First-principles data

Crystal, Space group, Functional, Result
Ga2Cu2Te3Se, C2, r²SCAN, formation energy -0.39 eV per atom
Nd3B2N3, Cmmm, r²SCAN, volume 14.3 Å³ per atom
LiSbS, P4/nmm, HSE06+D3, formation energy -0.81 eV per atom
Zn2Si2As3P, C2, r2SCAN+rVV10, lattice thermal conductivity along a at 300 K by the Boltzmann equation in r2SCAN 20.68 W/(m K); lattice thermal conductivity along b at 300 K by the Boltzmann equation in r2SCAN 21.54 W/(m K); lattice thermal conductivity along c at 300 K by the Boltzmann equation in r2SCAN 21.92 W/(m K); free path beyond which half of the heat is carried at 300 K by the Boltzmann equation in r2SCAN 318.1 nm; mean lattice thermal conductivity with one isotope of each element at 300 K by the Boltzmann equation in r2SCAN 22.43 W/(m K); share of the heat-carrying phonons' scattering that is by four-phonon collisions at 300 K by the Boltzmann equation in r2SCAN 7.8 %
MgZr5N6, C2/m, "phonons alone in r2SCAN, at 300 K", "mean free path of electrons at 300 K in r2SCAN, with any correction for spin-orbit coupling 5.3 nm; phonon-limited resistivity at 300 K in r2SCAN, with any correction for spin-orbit coupling 23.49 μΩ cm"
Sn3Hf5C, P6_3/mcm, r²SCAN, formation energy -0.61 eV per atom
La3Sc5O12, Ia-3d, HSE06, calculated band gap 5.22 eV
Sc3CBi, Pm-3m, r²SCAN, density 6.23 g/cm³; energy above competing phases -6 meV/atom; cohesive energy 5.16 eV/atom; states at Fermi level 0.63 per eV per atom